- (CH3)2NNH2 adsorbed on Ru(0001) precovered with 9.8 O per nm², 1.02 nm² cell: RPBE//rev-vdW-DF2 (remark: the same calculation in rev-vdW-DF2 missed its lab check on clean surfaces) Ead (negative = bound) -0.46 eV, change in adsorbate binding energy from the clean surface (positive = weakened, negative = strengthened) 0.03 eV